DFT results

Na4H3Cl (Pm-3m); HSE06@PBE; calculated energy gap 4.39 eV
rock-salt caesium fluoride (Fm-3m), (001)-plane biaxial strain: -3%, cell clamped out of plane; DFT (PBEsol); CBM effective mass 0.57 m_e
zinc-blende ZnS (F-43m), +6.75% [001]/[110] shear strain; GW (G0W0 from PBE); calculated energy gap 3.12 eV; vs experimental value: unstrained ZnS (sphalerite, F-43m): band gap = 3.6 eV (at Γ)
Ga2NP (R3m); DFT (PBEsol); Θ_D (elastic) 451.8 K
PbAg2S2 (P-3m1); vdW-DF-C09 (remark: without LO-TO splitting); maximum zone-center phonon frequency (no LO-TO splitting) 259 cm⁻¹
AlAs (aluminium arsenide), 4 GPa; DFT (PBEsol); CBM effective mass 0.30 m_e; vs experimental value: AlAs (F-43m) at ambient pressure: electron mass = 0.71 m_e (low temperature)
Na2O (sodium monoxide) (Fm-3m); DFT (PBE); calculated min. direct gap 1.885 eV
GaAs (gallium monoarsenide); RPBE+D3; calculated min. direct gap 0.360 eV; vs experimental value: band gap = 1.43 eV (bulk)